First-principles data

intermetallic YPt4Sn12 (Im-3)
functional: r2SCAN
interband imaginary permittivity ε″ at 0.5 eV: 106
interband imaginary permittivity ε″ at 0.75 eV: 67
interband imaginary permittivity ε″ at 1 eV: 49
interband imaginary permittivity ε″ at 1.25 eV: 33
interband imaginary permittivity ε″ at 1.5 eV: 27
interband imaginary permittivity ε″ at 2 eV: 24